First-principles data

Compound; System; Functional; Remark; Result
reaction Rh(EtCp)(chd)(g) + 9/2 CH3OH(g) → Rh(s) + 13/2 C2H4(g) + 9/2 HCHO(g); chd: 1,3-cyclohexadiene; rev-vdW-DF2; this method missed its lab check, putting depositions too far uphill; "reaction energy without zero-point or thermal corrections 6.83 eV; reaction free energy at 200 °C with each gas at 1 bar 1.67 eV; reaction free energy at 300 °C with each gas at 1 bar 0.77 eV; reaction free energy at 400 °C with each gas at 1 bar -0.13 eV"
single Ag adatom on the Ru(10-10) surface; -; RPBE; "the same calculation in r2SCAN+rVV10 missed its lab check on metal adatoms; the program warned about an electronic state; the slab's magnetism may be an artefact"; adatom binding energy relative to the free atom (negative = bound) -2.263 eV
CH3CH(CH3)OH* → CH3CH(CH3)O* + H* on Mo(110) already carrying 2.7 × 10¹⁴ CH2CHCH2/cm²; surface cell area 1.12 nm²; harmonic transition-state theory on RPBE//rev-vdW-DF2; "the barrier may be too high, as the path starts above the reactants' lowest state; may be too fast, as any rise to the separated fragments isn't counted; the reactant is unbound in this method, so this means little"; "base-10 logarithm of the forward reaction rate constant in s⁻¹ at 200 °C 7.3; base-10 logarithm of the forward reaction rate constant in s⁻¹ at 300 °C 8.3; base-10 logarithm of the forward reaction rate constant in s⁻¹ at 400 °C 9.0"
anatase TiO2 with 1 In for Ti and 1 Sb for Ti in 16 formula units; lowest arrangement found, stress-free, space group Pm, the ideal anatase cell's axes a ≤ b; LDA; "not checked against measurements; functionals disagree on whether it's polar; the cell is polar, so this may be a frozen ferroelectric's response; includes local shifts around the defects"; polarization estimated from nominal ionic charges 1.1 μC/cm2
amorphous-phase Ga2O3; "O atom (bonded to 3 Ga; 3.69 Å from the defect) at an O vacancy holding one H (charge +1; as H on metal; the missing O was bonded to 3 Ga; nearest metals Ga at 1.8 Å, Ga at 2.1 Å, Ga at 2.4 Å, Ga at 3.2 Å and Ga at 3.5 Å)"; r2SCAN; "not checked against measurements; a learned potential made the glass; without the cell's charged background, about 0.2 eV higher per unit of positive charge; with the core hole its sign may differ"; "O 1s BE shift (initial state only) vs. mean O BE of the defect-free film 0.34 eV; O 1s binding energy shift in the initial-state approximation, relative to the same atom without the defect 0.08 eV"
AlN(0001) with 75% F coverage relative to the top-layer Al sites; "surface F atom (bonded to Al; 0.3 Å below the adsorbate-free surface's top heavy atom) beside intact adsorbed CO, surface coverage 1.00 nm⁻²"; r²SCAN on r²SCAN+rVV10 geometries; "the slab has an unscreened polarization field; a bond of the surface opens"; "Bader charge on F in the ground state -0.86 e; net Bader charge of the core-ionized fluorine atom, core-hole charge included -0.04 e"
GaAs; Si_As–Sn_Ga, charge 0, C3v symmetry, atom: the defect's Si, with 3 Ga and 1 Sn as neighbours; r2SCAN; -; "highest local vibrational mode (LVM) frequency with only this atom allowed to move 360 cm-1; Einstein-oscillator wavenumber ν̃_E for one atom vibrating along its second-stiffest axis in an otherwise rigid lattice 360 cm-1; single-atom vibrational frequency in the softest direction with all other atoms frozen 340 cm-1"
gaseous NEtMe2; name: ethyldimethylamine; G0W0@ωB97X-D3(BJ)//ωB97X-D3(BJ); -; "negative of the energy of occupied level 7 relative to vacuum, counted from the highest, degenerate levels grouped 14.8 eV; negative of the energy of occupied level 8 relative to vacuum, counted from the highest, degenerate levels grouped 15.5 eV; negative of the energy of occupied level 9 relative to vacuum, counted from the highest, degenerate levels grouped 16.3 eV; negative of the energy of occupied level 10 relative to vacuum, counted from the highest, degenerate levels grouped 19.2 eV"